* In3PAs2 [Imm2]: PET-OMat-S (machine-learned potential) elastic Debye temperature 252.7 K
* Zn₂SSe [#156]: PBE static dielectric constant 9.9